r2SCAN run on YMg5In6 in Immm finished: volume-normalized absorption cross section of a small nanosphere in water (400–700 nm) = 11 μm²/μm³, volume-normalized absorption cross section of a small nanosphere in water (700–1350 nm) = 2.6 μm²/μm³
r2SCAN run on PdPtAu2 in R3m finished: volume-normalized absorption cross section of a small nanosphere in water (400–700 nm) = 19 μm²/μm³, volume-normalized absorption cross section of a small nanosphere in water (700–1350 nm) = 4.2 μm²/μm³
r2SCAN run on Pt8Cu2Ga in C2/m finished: volume-normalized absorption cross section of a small nanosphere in water (400–700 nm) = 13 μm²/μm³, volume-normalized absorption cross section of a small nanosphere in water (700–1350 nm) = 2.8 μm²/μm³
r2SCAN run on Ba2Pd3InSn4 in P-4m2 finished: volume-normalized absorption cross section of a small nanosphere in water (400–700 nm) = 24 μm²/μm³, volume-normalized absorption cross section of a small nanosphere in water (700–1350 nm) = 7.3 μm²/μm³
r2SCAN run on Sc2Mg2Rh in I4/mmm finished: volume-normalized absorption cross section of a small nanosphere in water (400–700 nm) = 19 μm²/μm³, volume-normalized absorption cross section of a small nanosphere in water (700–1350 nm) = 5.6 μm²/μm³
r2SCAN run on Pd6Cu2Ag in P-6m2 finished: volume-normalized absorption cross section of a small nanosphere in water (400–700 nm) = 19 μm²/μm³, volume-normalized absorption cross section of a small nanosphere in water (700–1350 nm) = 4.3 μm²/μm³
r2SCAN run on Pt4Cu3Al in I4/mmm finished: volume-normalized absorption cross section of a small nanosphere in water (400–700 nm) = 16 μm²/μm³, volume-normalized absorption cross section of a small nanosphere in water (700–1350 nm) = 5.2 μm²/μm³
r2SCAN run on Y5IrS4 in I4/mmm finished: volume-normalized absorption cross section of a small nanosphere in water (400–700 nm) = 28 μm²/μm³, volume-normalized absorption cross section of a small nanosphere in water (700–1350 nm) = 13 μm²/μm³
r2SCAN run on Co2NiCu in R-3m finished: volume-normalized absorption cross section of a small nanosphere in water (400–700 nm) = 15 μm²/μm³, volume-normalized absorption cross section of a small nanosphere in water (700–1350 nm) = 4.1 μm²/μm³
r2SCAN run on Rh2AgZn3 in P4/mmm finished: volume-normalized absorption cross section of a small nanosphere in water (400–700 nm) = 20 μm²/μm³, volume-normalized absorption cross section of a small nanosphere in water (700–1350 nm) = 5.9 μm²/μm³
r2SCAN run on AgAu3Zn2 in Cmmm finished: volume-normalized absorption cross section of a small nanosphere in water (400–700 nm) = 21 μm²/μm³, volume-normalized absorption cross section of a small nanosphere in water (700–1350 nm) = 1.2 μm²/μm³
r2SCAN run on YbNiSi2 in Cmcm finished: volume-normalized absorption cross section of a small nanosphere in water (400–700 nm) = 19 μm²/μm³, volume-normalized absorption cross section of a small nanosphere in water (700–1350 nm) = 8.2 μm²/μm³
r2SCAN run on Sc3NbO in Pm-3m finished: volume-normalized absorption cross section of a small nanosphere in water (400–700 nm) = 18 μm²/μm³, volume-normalized absorption cross section of a small nanosphere in water (700–1350 nm) = 6.4 μm²/μm³
r2SCAN run on Ta6O13 in C2/m finished: volume-normalized absorption cross section of a small nanosphere in water (400–700 nm) = 22 μm²/μm³, volume-normalized absorption cross section of a small nanosphere in water (700–1350 nm) = 14 μm²/μm³
r2SCAN run on Na6PdAu2 in R-3m finished: volume-normalized absorption cross section of a small nanosphere in water (400–700 nm) = 50 μm²/μm³, volume-normalized absorption cross section of a small nanosphere in water (700–1350 nm) = 7.0 μm²/μm³
r2SCAN run on LaCu2SiP in I4mm finished: volume-normalized absorption cross section of a small nanosphere in water (400–700 nm) = 12 μm²/μm³, volume-normalized absorption cross section of a small nanosphere in water (700–1350 nm) = 5.3 μm²/μm³
r2SCAN run on YScNiRu in P4mm finished: volume-normalized absorption cross section of a small nanosphere in water (400–700 nm) = 18 μm²/μm³, volume-normalized absorption cross section of a small nanosphere in water (700–1350 nm) = 5.8 μm²/μm³
r2SCAN run on CaLaMg in I4mm finished: volume-normalized absorption cross section of a small nanosphere in water (400–700 nm) = 27 μm²/μm³, volume-normalized absorption cross section of a small nanosphere in water (700–1350 nm) = 5.3 μm²/μm³
r2SCAN run on YAu2Zn3 in P6/mmm finished: volume-normalized absorption cross section of a small nanosphere in water (400–700 nm) = 23 μm²/μm³, volume-normalized absorption cross section of a small nanosphere in water (700–1350 nm) = 4.0 μm²/μm³
r2SCAN run on Pd2HfSb in P6_3/mmc finished: volume-normalized absorption cross section of a small nanosphere in water (400–700 nm) = 12 μm²/μm³, volume-normalized absorption cross section of a small nanosphere in water (700–1350 nm) = 6.0 μm²/μm³
r2SCAN run on Mg14AlSb in P-6m2 finished: volume-normalized absorption cross section of a small nanosphere in water (400–700 nm) = 6.3 μm²/μm³, volume-normalized absorption cross section of a small nanosphere in water (700–1350 nm) = 1.7 μm²/μm³
r2SCAN run on CaIrSn in P-62m finished: volume-normalized absorption cross section of a small nanosphere in water (400–700 nm) = 19 μm²/μm³, volume-normalized absorption cross section of a small nanosphere in water (700–1350 nm) = 4.5 μm²/μm³
r2SCAN run on Tb2Ni2Al in Immm finished: volume-normalized absorption cross section of a small nanosphere in water (400–700 nm) = 18 μm²/μm³, volume-normalized absorption cross section of a small nanosphere in water (700–1350 nm) = 5.2 μm²/μm³
r2SCAN run on Zr6P5 in C2/m finished: volume-normalized absorption cross section of a small nanosphere in water (400–700 nm) = 19 μm²/μm³, volume-normalized absorption cross section of a small nanosphere in water (700–1350 nm) = 4.3 μm²/μm³
r²SCAN+rVV10 run on Y2BiSe in R-3m finished: volume-normalized absorption cross section of a small nanosphere in water (400–700 nm) = 13 μm²/μm³, volume-normalized absorption cross section of a small nanosphere in water (700–1350 nm) = 12 μm²/μm³
r2SCAN run on HfVIr in Imma finished: volume-normalized absorption cross section of a small nanosphere in water (400–700 nm) = 11 μm²/μm³, volume-normalized absorption cross section of a small nanosphere in water (700–1350 nm) = 3.9 μm²/μm³
r2SCAN run on BaSrAuGeSi2 in Fmmm finished: volume-normalized absorption cross section of a small nanosphere in water (400–700 nm) = 12 μm²/μm³, volume-normalized absorption cross section of a small nanosphere in water (700–1350 nm) = 5.7 μm²/μm³
r2SCAN run on Zr12Co6In in Im-3 finished: volume-normalized absorption cross section of a small nanosphere in water (400–700 nm) = 12 μm²/μm³, volume-normalized absorption cross section of a small nanosphere in water (700–1350 nm) = 4.3 μm²/μm³
r2SCAN run on Y3Ni6Si2 in Im-3m finished: volume-normalized absorption cross section of a small nanosphere in water (400–700 nm) = 18 μm²/μm³, volume-normalized absorption cross section of a small nanosphere in water (700–1350 nm) = 3.5 μm²/μm³
r2SCAN run on MoZn5Al8 in I-4m2 finished: volume-normalized absorption cross section of a small nanosphere in water (400–700 nm) = 7.7 μm²/μm³, volume-normalized absorption cross section of a small nanosphere in water (700–1350 nm) = 3.1 μm²/μm³
r2SCAN run on Ti2Rh in Cmcm finished: volume-normalized absorption cross section of a small nanosphere in water (400–700 nm) = 13 μm²/μm³, volume-normalized absorption cross section of a small nanosphere in water (700–1350 nm) = 3.4 μm²/μm³
r2SCAN run on NiRhAl2 in Pmma finished: volume-normalized absorption cross section of a small nanosphere in water (400–700 nm) = 24 μm²/μm³, volume-normalized absorption cross section of a small nanosphere in water (700–1350 nm) = 5.9 μm²/μm³